Computed values

amorphous Ga₂O₃ (a-Ga₂O₃), O atom (bonded to 4 Ga; 3.75 Å from the defect) at an O vacancy (charge 0; the missing O was bonded to 3 Ga; nearest metals Ga at 1.6 Å, Ga at 1.7 Å, Ga at 1.8 Å, Ga at 3.2 Å and Ga at 3.4 Å)
functional: LAK on r2SCAN geometries
remark: such values missed their lab check; a learned potential made the glass
¹⁷O quadrupolar coupling constant C_Q: 2.40 MHz

α-PbO2-type TiO2 with 1 Lu for Ti and 1 Ta for Ti in 16 formula units, lowest arrangement found, stress-free, space group P1
functional: HSE06 on r2SCAN+rVV10 geometries
remark: not checked against measurements; the α-PbO2-type cell's phonons weren't tested; 4f levels left out
calculated band-gap energy: 4.34 eV

outward migration of oxygen at the Rh(211) stepped surface, 5.6 at./nm² of adsorbed O (4 per simulation cell), weakest-bound atom migrating from the deeper (2.15–4.3 Å) to the shallower (≤ 2.15 Å) subsurface region, most stable site in each, others as surface spectators
functional: rev-vdW-DF2
remark: not checked against measurements
overall activation energy (no ZPE): 1.14 eV
zero-point energy correction to the barrier: -0.04 eV
kinetic prefactor (300 °C): 9.7e+12 s⁻¹

cubic InP (No. 216), Mg_In–O_P, charge 0, atom: P with 3 In at 2.53 to 2.56 Å and 1 Mg at 2.57 Å, 2.6 Å from the defect
functional: PBEsol ΔSCF on r2SCAN geometries
remark: such values missed their lab check, which had only other elements; one k-point can split like atoms by about 0.3 eV
P 2p core-level shift (CLS) referenced to the ideal bulk crystal: -0.34 eV